Computed values

| Formula | Case | Functional | WBI of the Si–P bond to the leaving group | IAO atomic charge at the Si centre [e] | Intrinsic atomic orbital (IAO) charge of the departing phosphorus [e] | WBI(Si–O, forming) |
|---|---|---|---|---|---|---|
| the first transition state in the aqueous cleavage of the Si-P bond of SiH2(OH)-PH2 (a cluster model of phosphorus-doped silicon) by OH⁻ with N(CH3)4⁺ | 3 further explicit waters, etchant at 1 mol/L, its parts already together, associative path; at this point: Si-O forms and H transfer | ωB97M-V/SMD//B3LYP-D4 | 0.93 | 0.99 | -0.19 | 0.15 |